Simulation summary

Q: What does r2SCAN give for $\mathrm{P_{i}}$ diffusion in orthorhombic nickel monosilicide (NiSi) in Pnma, orthorhombic (at rest P takes a site of Ni and pushes that atom out, at the highest saddle for diffusion along [010], P next to 4 Si and 6 Ni)?
A: The closest P-Si contact is 2.23 Å, the closest P-Ni contact is 2.23 Å and the P offset from the nearest ideal Si position is 1.81 Å.